{"formula": "Cs₄Cu₂Fe₄O₉", "sg": "P1̄, no. 2", "xc": "r2SCAN+rVV10", "formation enthalpy [eV atom⁻¹]": -1.6}
{"formula": "YNi₂Si₂", "sg": "I4/mmm, no. 139", "xc": "PBE", "formation enthalpy [eV atom⁻¹]": -0.9}